Simulation summary

compound & symmetry & system & method & remark & result \\
\hline
PtZn$_{3}$Se$_{3}$Te & P4/mmm, tetragonal & - & DFT-r2SCAN & doubtful & density of electronic states g(E) within roughly 0.2 eV on either side of the Fermi level 0.213 states/eV per atom \\
W2MoN3 & Amm2 & +2% biaxial strain in the (001) plane & WC & - & density of electronic states g(E) within roughly 0.2 eV on either side of the Fermi level 0.550 states/eV per atom \\
ZrMoN$_{2}$ & P-6m2, hexagonal & 5 GPa & PW91 & - & density of electronic states g(E) within roughly 0.2 eV on either side of the Fermi level 0.527 states/eV per atom; Fermi-surface average of v$_{F}$ 2.663 10⁵ m/s \\
EuGeN₂ & P3m1 & on the lattice of EuSiN2 & SCAN & doubtful & density of electronic states g(E) within roughly 0.2 eV on either side of the Fermi level 0.317 states/eV per atom; degree of spin polarisation around E$_{F}$ 89.87 % \\
PbGeO$_{2}$S$_{2}$ & Cmmm, orthorhombic & - & PBE+D3 & - & density of electronic states g(E) within roughly 0.2 eV on either side of the Fermi level 0.539 states/eV per atom \\
BaNi$_{2}$P$_{2}$ & I4/mmm, tetragonal & - & DFT-PBEsol & - & density of electronic states g(E) within roughly 0.2 eV on either side of the Fermi level 0.715 states/eV per atom \\
SnSi$_{3}$ & P2$_{1}$/m, monoclinic & - & optB88-vdW & - & density of electronic states g(E) within roughly 0.2 eV on either side of the Fermi level 0.175 states/eV per atom \\
MoReSe4 & Cm & on the lattice of MoReTe4 & r2SCAN+rVV10 & - & density of electronic states g(E) within roughly 0.2 eV on either side of the Fermi level 0.449 states/eV per atom \\
Cd & I4/mmm, tetragonal & - & rev-vdW-DF2 & - & density of electronic states g(E) within roughly 0.2 eV on either side of the Fermi level 0.312 states/eV per atom; Fermi-surface average of v$_{F}$ 14.04 10⁵ m/s \\
ZrW$_{2}$N$_{3}$ & P-3m1, trigonal & - & optB88-vdW & - & density of electronic states g(E) within roughly 0.2 eV on either side of the Fermi level 0.456 states/eV per atom \\
CoNi2Si6 & P-3m1 & +6.75% shear strain between [1-100] and [0001] & DFT-PBE & - & density of electronic states g(E) within roughly 0.2 eV on either side of the Fermi level 0.224 states/eV per atom; strain-induced change in total energy 12.25 meV per atom; τ 4.306 GPa \\
PdPtTe$_{2}$Se$_{2}$ & P2/m, monoclinic & - & DFT (LDA) & - & density of electronic states g(E) within roughly 0.2 eV on either side of the Fermi level 0.415 states/eV per atom \\
Ni3Cu3Sn2 & Pm & +1.5% shear strain between [010] and [001] & DFT-PBE & - & density of electronic states g(E) within roughly 0.2 eV on either side of the Fermi level 0.488 states/eV per atom \\
TaNbRu$_{6}$ & P4/mmm, tetragonal & +0.75% (100) biaxial strain & DFT-PBEsol & - & density of electronic states g(E) within roughly 0.2 eV on either side of the Fermi level 1.150 states/eV per atom; strain-induced change in total energy 1.775 meV per atom; mean in-plane stress (negative in compression) 2.618 GPa \\
NaGaSeTe & - & free-standing 2D crystal & revPBE & - & density of electronic states g(E) within roughly 0.2 eV on either side of the Fermi level 1.089 states/eV per atom \\
Li2PbNAs & P4/mmm & +1% biaxial strain in the (001) plane, other dimensions held & DFT (LDA) & - & density of electronic states g(E) within roughly 0.2 eV on either side of the Fermi level 0.519 states/eV per atom; strain-induced change in total energy 1.716 meV per atom; mean in-plane stress (negative in compression) 1.718 GPa \\